r2SCAN+rVV10 predicts that Cs2SrSnI6 (P21/c) has an average volume per atom of 45.1 A^3/atom. r2SCAN+rVV10 gives gamma-In2Se3 a net spin moment of 0.00 Bohr magnetons per atom. r²SCAN predicts that Cr2SiO4 (Fddd) has a net spin moment of 0.00 Bohr magnetons per atom. r²SCAN gives PdGa2O5 (P-1) an average volume per atom of 10.9 A^3/atom. HSE06 predicts that FeAl3N4 (P3m1) has a calculated band-gap energy of 2.82 eV. r2SCAN with spin-orbit coupling in second variation predicts that TaFe3 (R-3m) has a μ_orb of the most magnetic atom (r2SCAN) of 0.055 μB. HSE06 predicts that K3OsNb2O12B2 (Ima2) has a formation energy of -2.26 eV atom⁻¹. r2SCAN+rVV10 predicts that MgAgLaSe3 (P-1) has a calculated band-gap energy of 0.00 eV.